Formula	Case	Theory	Remark	Result
elementary step CCO* + * → CO* + C* on Ir(211)	-	r²SCAN+rVV10//rev-vdW-DF2	not checked against measurements	reaction energy with each species adsorbed separately -1.23 eV
methylated a-SiO2 representing SiOCH, with surface densities of 2.8 nm⁻² for Si-CH3 and 1.4 nm⁻² for OH	reaction OH* + triazole → C2H2N3* + H2O (triazole = 1,2,4-triazole), 1.45 nm² surface unit cell	rev-vdW-DF2//r²SCAN+rVV10	not checked against measurements; one patch of a glass that a learned potential made; the slab may have a lower form	reaction energy before product desorption, relative to the separated reactants 0.27 eV; ΔE_rxn (separated reactants → separated products) 0.41 eV; desorption energy of the gaseous by-product 0.14 eV
reaction Pt(acac)* → Pt(CH3C(O)CHC(CH2)O)* + H* on Si-terminated PtSi(011) (axes b < a < c)	acac: acetylacetonate	optB88-vdW//rev-vdW-DF2	this method puts whole depositions too far uphill	reaction energy with each species adsorbed separately -0.02 eV
elementary step AlH2Cl* + * → AlHCl* + H* on Al3Ta(110) with Al termination	-	rev-vdW-DF2	this method puts whole depositions too far uphill	reaction energy with each species adsorbed separately 0.70 eV
the reaction RhCp(CO)2* → Rh(cyclo[CCHCHCHCH])(CO)2* + H* on Rh(211)	-	r²SCAN+rVV10//rev-vdW-DF2	this method puts whole depositions too far uphill; a bond is so stretched that an adsorbate may be little more than its pieces; the slab's lower magnetic state isn't used	reaction energy with each species adsorbed separately 0.08 eV
bare W(110)	reaction [C4H10O3P]* + Mo(CO)6 → [C4H10O3P]Mo(CO)5* + CO at a full inhibitor layer of butylphosphonic acid (bound by BuPO3H2 → PC4H10O3* + ½ H2; 5.4 per nm²), less one molecule per cell,, 1.48 nm² cell	optB88-vdW//r²SCAN+rVV10	not checked against measurements; the reference layer relaxed to a lower form; the separated products may be too high	ΔE_rxn (separated reactants → separated products) 1.43 eV
Ru(0001) with 8.9 F per nm² on its terrace	etch step *RuOF2 + *F → RuOF3(g) (the Ru is an adatom, and takes F from the terrace), 1.01 nm² cell	r²SCAN+rVV10	not checked against measurements	surface reaction energy before product desorption -0.55 eV
the reaction CH2NCHC* → CHNCHC* + H* on Co/Si-terminated CoSi(100)	-	RPBE//rev-vdW-DF2	not checked against measurements	reaction energy with each species adsorbed separately 0.30 eV
the reaction Al(CH3)2* + TiCl4* → Al(CH3)2Cl* + TiCl3* on Al-terminated γ-TiAl(110)	-	optB88-vdW//rev-vdW-DF2	this method puts whole depositions too far uphill	reaction energy with each species adsorbed separately 0.11 eV
amorphous Al2O3 surface bearing 7.2 OH groups per nm²	reaction [C2H5O]* + Mo(NtBu)2(NMe2)2 → NMe2* + [C2H5O]Mo(NtBu)2(NMe2) (Mo(NtBu)2(NMe2)2 = bis(tert-butylimido)bis(dimethylamido)molybdenum) at a full inhibitor layer of ethanol (bound by EtOH + OH* → C2H5O* + H2O; 5.4 per nm²), 1.11 nm² surface unit cell	r²SCAN+rVV10	not checked against measurements; one patch of a glass that a learned potential made; the slab has a lower form	ΔE_rxn (separated reactants → separated products) 1.37 eV
(100) face of MgO with no preadsorbed species	etch step *OH + *OH → *O + H2O(g) (H2O forming from OH and a neighbouring OH; once the site has reacted with 2 HF), 1.41 nm² supercell	r²SCAN+rVV10	not checked against measurements; the initial surface may have a lower form	ΔEr (final state: separated products) 1.39 eV; reaction energy (to the adsorbed products, before desorption) -0.18 eV
elementary step CH2CHCH* → CHCHCH* + H* on Si-terminated MoSi2(10-11) (hexagonal phase)	-	optB88-vdW//rev-vdW-DF2	not checked against measurements	reaction energy with each species adsorbed separately -0.50 eV
decomposition SiH3CH3* → SiH2CH3* + H* over Si-terminated IrSi(011), indexed with b < a < c	-	RPBE//rev-vdW-DF2	not checked against measurements	reaction energy with each species adsorbed separately -1.27 eV
clean TiSi2(001) with the C54 structure	reaction MoO2Cl2 → MoO2Cl* + Cl* at a full inhibitor layer of (dimethylamino)trimethylsilane (bound by SiMe3(NMe2) → SiC3H9* + C2H6N*; 1.3 per nm²), less one molecule per cell,, 1.57 nm² surface unit cell	rev-vdW-DF2//r²SCAN+rVV10	not checked against measurements; its electronic state is in doubt; the slab has a lower form	reaction energy before product desorption, relative to the separated reactants -4.77 eV
the reaction CoCl2* + H* → CoCl* + HCl* on Co(0001)	-	r²SCAN+rVV10//rev-vdW-DF2	this method puts whole depositions too far uphill	reaction energy with each species adsorbed separately 1.92 eV
bond scission of adsorbed N2O that gives N2* and O* on copper (111)	-	rev-vdW-DF2	not checked against measurements	reaction energy with each species adsorbed separately -1.95 eV